Computed values

Formula, Symmetry, Theory, Result
cesium magnesium bromide CsMgBr3, P63/mmc, PET-OMat-S (machine-learned potential), frequency of the lowest Γ-point optical mode (negative values denote imaginary frequencies) 21.49 1/cm
NbPtCu intermetallic, P-6m2, DFT (r2SCAN), formation energy -0.43 eV/atom